SnSe, 2D form; revPBE; orientationally averaged effective hole mass (harmonic average) 0.216 m₀
Lu2ScAlO6 (#123); GGA-PBE (remark: doubtful); orientationally averaged effective hole mass (harmonic average) 0.684 m₀
Ga5AlP6 (#21), -1.2% isotropic strain within the (001) plane; r²SCAN; orientationally averaged effective hole mass (harmonic average) 0.260 m₀; strain-induced change in total energy 2.791 meV per atom; average in-plane stress (σxx + σyy)/2 (tensile > 0) -1.862 GPa
Sc2Sb2S3Te3 (#8); LDA; orientationally averaged effective hole mass (harmonic average) 0.233 m₀